First-principles data

With DFT-LDA, we obtain for KCuC2 (P42/mmc) (remark: doubtful: it relaxed to a cell whose proportions differ from the given one's by over 8%) a formation energy of 0.4 eV per atom.
Calculations on MgHfZr (P2/m, #10) (1/1 SL) with HSE03 yield a density of states within about 0.4 eV of the Fermi level of 0.518 states/eV per atom.
With DFT (PBEsol), we obtain for Ta2Nb2C3 (R3m) (4 + 4 superlattice) a volume of 12 Å³ per atom.
Calculations on Cr2NiB2 (Immm, #71) with DFT (r2SCAN) yield a volume of 9 Å³ per atom.
Calculations on Ti8CoIr (P4/m, #83) (1/1 SL) with DFT (r2SCAN) yield a density of states within about 0.4 eV of the Fermi level of 1.153 states/eV per atom.
Calculations on Nb2NiPtGe2 (Pmc21, #26) (1/1 SL) with PET-OMat-S (machine-learned potential) yield a shear modulus (Hill average) of 80.26 GPa, a Young's modulus (Hill average) of 211.5 GPa, a highest zone-centre vibration of the computed cell of 272.4 cm⁻¹, a Poisson's ratio (Hill average) of 0.317, a longitudinal speed of sound in a polycrystal of 5.340 km/s and a transverse speed of sound in a polycrystal of 2.762 km/s.
With DFT (r2SCAN), we obtain for cubic perovskite BaNbO3 (Pm-3m) a formation energy of -3.2 eV per atom.
Calculations on LaYC4 (P4/nmm) (2 + 2 superlattice) with DFT (PBEsol) yield a density of states within about 0.4 eV of the Fermi level of 0.298 states/eV per atom.
With PET-OMAD-S (machine-learned potential), we obtain for BaMgPb (Pnma) a bulk modulus of 28 GPa.
With r2SCAN+rVV10, we obtain for ZrNiCuAl (P-3m1, #164) a density of states within about 0.4 eV of the Fermi level of 0.484 states/eV per atom.
With DFT (PBEsol), we obtain for TaSbRh6 (P4/mmm, #123) (1/1 SL) a bulk modulus of 258 GPa.
With TM, we obtain for NbNi (Pmma, #51) a volume of 14 Å³ per atom.